compound; symmetry; system; functional; remark; result
YVO4; #141; (110) surface plane, 10.1 Å thin film; DFT (PBEsol); -; conduction band minimum below the vacuum level 4.83 eV
Cd2AsCl; #156; (11-20) surface plane, 4.4 Å thin film; WC; doubtful: it includes the strain energy of another functional's geometry; E_surf 0.13 J/m^2
Cd2SSe; P3m1; (11-20) surface, 4.3 Å film; HSE06@PBE; -; calculated bandgap energy 3.06 eV
Al5PAs4; #119; (100) surface plane, 6.0 Å thin film; PET-MAD-S 1.6 (machine-learned potential); -; E_surf 0.91 J/m^2
GaAlN2; #156; (11-20) surface plane, 6.3 Å thin film; GLLB-SC; -; calculated bandgap energy 4.47 eV
HfWN2; #187; neutral vacancy on the hafnium sublattice (V_Hf), 36 atoms per supercell; DFT (PBE); -; density of states N(E) averaged over approximately EF ± 0.4 eV 0.216 states/eV per atom
Rb5H4Cl; I4/mmm; -; HSE06@PBE; -; calculated smallest valence-to-conduction band gap at the same k-point 3.780 eV
MgSn2O3; #11; (010) surface plane, 8.0 Å thin film; HSE06@PBE; -; calculated smallest valence-to-conduction band gap at the same k-point 2.499 eV
BaRuNiAs2; I-4m2; neutral Ru vacancy, 25-atom cell, from the pure elements; DFT (r2SCAN); -; defect formation enthalpy ΔHf 0.59 eV
Al4GeO8; #12; (001) surface plane, 15.1 Å thin film; DFT (PBE); doubtful: it includes the strain energy of another functional's geometry; E_surf 1.40 J/m^2
WMoN2; #156; -; DFT (LDA); -; bulk modulus B0 412 GPa
ScInN2; #12; -; PET-MAD-S 1.6+D3(BJ) (machine-learned potential); -; E_f -1.15 eV/atom